DFT results

## Y5BiSc2O12 in P1
r2SCAN results
ΔHf: -3.59 eV per atom

## Ag4Al3 in Immm
r2SCAN results
cell parameter a: 3.019 Å
lattice parameter b: 3.847 Å
c-axis length: 19.70 Å